When W2C (P-31m) (-0.75% biaxial strain in the (0001) plane) is calculated with r²SCAN, the a-axis lattice constant is 5.195 Å, the lattice parameter c is 4.785 Å, the calculated density is 16.91 g/cc, the mean distance to the closest neighbouring atom is 2.097 Å, the smallest first-neighbour distance of tungsten is 2.092 Å and the distance from tungsten to the furthest atom in its first coordination sphere is 2.115 Å. In experiments on unstrained W2C (hexagonal (L'3), P63/mmc), the density is 17.34 g/cm³ (X-ray density). In experiments on unstrained W2C (ε-Fe2N type, P-31m), a = 5.184, c = 4.721 Å (powder, quenched from 2370-2670 K, neutron diffraction).

We ran GGA-PBEsol on tetragonal SnZr2HfO8 (I-4) and found that its a-axis lattice constant is 5.065 Å, its lattice parameter c is 10.43 Å, its calculated density is 7.542 g/cc and its mean distance to the closest neighbouring atom is 2.032 Å.

We ran GGA-PBEsol on trigonal ZnSrBaAs2 (P3m1) and found that its a-axis lattice constant is 4.380 Å, its lattice parameter c is 8.567 Å, its calculated density is 5.136 g/cc and its mean distance to the closest neighbouring atom is 2.864 Å.

We ran GGA-PBEsol on orthorhombic Nb2ZrHfSi4 (Pmmm) (pressure: 9 GPa) and found that its a-axis lattice constant is 3.646 Å, its lattice parameter b is 4.510 Å, its lattice parameter c is 7.502 Å, its calculated density is 7.643 g/cc, its mean distance to the closest neighbouring atom is 2.595 Å and its smallest first-neighbour distance of silicon is 2.573 Å.

We ran GGA-PBE on Sn3SiGe4 (P3m1) (-1.5% biaxial strain in the (11-20) plane) and found that its a-axis lattice constant is 4.229 Å, its lattice parameter c is 13.97 Å, its calculated density is 5.102 g/cc, its mean distance to the closest neighbouring atom is 2.554 Å, its smallest first-neighbour distance of germanium is 2.445 Å and its distance from germanium to the furthest atom in its first coordination sphere is 2.648 Å.

We ran rev-vdW-DF2 on trigonal ScGe2SbTe5 (P3m1) (biaxially strained by +1.2% in the (0001) plane) and found that its a-axis lattice constant is 4.265 Å, its lattice parameter c is 16.90 Å, its calculated density is 5.927 g/cc, its mean distance to the closest neighbouring atom is 2.944 Å, its smallest first-neighbour distance of germanium is 2.922 Å and its distance from germanium to the furthest atom in its first coordination sphere is 3.115 Å.

We ran GGA-PBE on monoclinic GaInBSb3 (Cm) (+1% uniaxial deformation along [010]) and found that its a-axis lattice constant is 22.76 Å, its lattice parameter b is 4.239 Å, its lattice parameter c is 6.886 Å, its calculated density is 5.604 g/cc, its mean distance to the closest neighbouring atom is 2.520 Å and its smallest first-neighbour distance of indium is 2.776 Å.

When scheelite-type zirconium(IV) silicate (biaxially strained by +0.5% in the (001) plane) is calculated with GGA-PBE, the a-axis lattice constant is 4.796 Å, the lattice parameter c is 10.57 Å, the calculated density is 5.009 g/cc, the mean distance to the closest neighbouring atom is 1.752 Å, the smallest first-neighbour distance of oxygen is 1.670 Å and the distance from oxygen to the furthest atom in its first coordination sphere is 1.670 Å. In the lab, unstrained ZrSiO4 (scheelite type, I41/a) shows a = 4.73, c = 10.48 Å and a density of 5.19 g/cm³.

We ran PBE+U on tetragonal Tl2FeBa2O6 (I4/mmm) and found that its a-axis lattice constant is 3.948 Å and its lattice parameter c is 23.57 Å.

We ran GGA-PBEsol on rhombohedral CoIr2Ru2 (R3m) (+3% uniaxial deformation along [0001]) and found that its a-axis lattice constant is 2.650 Å, its lattice parameter c is 33.09 Å, its calculated density is 15.98 g/cc, its mean distance to the closest neighbouring atom is 2.626 Å, its smallest first-neighbour distance of cobalt is 2.592 Å and its distance from cobalt to the furthest atom in its first coordination sphere is 2.653 Å.

We ran GGA-PBE on rhombohedral WTiN2 (R-3m) (pressure: 1.5 GPa) and found that its a-axis lattice constant is 3.002 Å, its lattice parameter c is 15.14 Å, its calculated density is 10.96 g/cc, its mean distance to the closest neighbouring atom is 2.127 Å, its smallest first-neighbour distance of titanium is 2.111 Å and its distance from titanium to the furthest atom in its first coordination sphere is 2.111 Å.

When orthorhombic Nb2Ti3N5 (Immm) is calculated with r²SCAN, the a-axis lattice constant is 3.022 Å, the lattice parameter b is 4.314 Å, the lattice parameter c is 15.38 Å, the calculated density is 6.618 g/cc, the mean distance to the closest neighbouring atom is 2.124 Å and the smallest first-neighbour distance of nitrogen is 2.104 Å.